Calculated properties

When Fe substituting for Ga (site 2 of 2) in Ga3AlAs4 [P-4m2] (under +1% of biaxial strain in the (001) plane, 1 in 12) is calculated with SevenNet-0 (machine-learned potential), the ΔE_sub is 1.61 eV.
We ran r2SCAN+rVV10 on Ag incorporated on the In sublattice (next to 9 Ta) in hexagonal Ta₆In₅ [No. 194] (1 in 20) (remark: doubtful: it includes the strain energy of another functional's geometry) and found that its ΔE_sub is 1.29 eV.
We ran DFT (PBE) on Sb substituting for As in RbKAs2F12 [P-1] (1 in 4) (remark: doubtful: it includes the strain energy of another functional's geometry) and found that its ΔE_sub is -0.33 eV.
When Ca incorporated on the Ba sublattice in orthorhombic barium dihydride [No. 62] (1 in 8) is calculated with PET-OMat-S (machine-learned potential), the ΔE_sub is 0.16 eV.